First-principles data

MoCo2B4 in Immm, #71, (101) top surface, current along [010], single crystal with fully diffuse surfaces | r2SCAN + a Boltzmann size-effect model (remark: not checked against measurements; its bulk resistivity comes from a calculation that missed its lab check) | square-wire resistivity at 295 K and 5 nm linewidth: 26.2 uOhm cm | square-wire resistivity at 295 K and 10 nm linewidth: 17.6 uOhm cm | square-wire resistivity at 295 K and 20 nm linewidth: 13.2 uOhm cm
Ta3B4 in Immm, #71, (010) top surface, current along [100], single crystal with fully diffuse surfaces | r2SCAN + a Boltzmann size-effect model (remark: not checked against measurements; its bulk resistivity comes from a calculation that missed its lab check) | square-wire resistivity at 295 K and 5 nm linewidth: 24.6 uOhm cm | square-wire resistivity at 295 K and 10 nm linewidth: 15.9 uOhm cm | square-wire resistivity at 295 K and 20 nm linewidth: 11.5 uOhm cm
Lu2Au2In in P4/mbm, #127, (100) top surface, current along [001], single crystal with fully diffuse surfaces | RPBE + a Boltzmann size-effect model (remark: not checked against measurements; its bulk resistivity comes from a calculation that missed its lab check; the phonons aren't converged; the lattice has imaginary phonons at 295 K in one or more functionals) | square-wire resistivity at 295 K and 5 nm linewidth: 29.8 uOhm cm | square-wire resistivity at 295 K and 10 nm linewidth: 26.5 uOhm cm | square-wire resistivity at 295 K and 20 nm linewidth: 24.8 uOhm cm
TaIr in Pmma, (010) top surface, current along [001], single crystal with fully diffuse surfaces | PBEsol + a Boltzmann size-effect model (remark: not checked against measurements; its bulk resistivity comes from a calculation that missed its lab check; the lattice has imaginary phonons at 295 K in one or more functionals) | square-wire resistivity at 295 K and 5 nm linewidth: 39.1 uOhm cm | square-wire resistivity at 295 K and 10 nm linewidth: 32.3 uOhm cm | square-wire resistivity at 295 K and 20 nm linewidth: 29.0 uOhm cm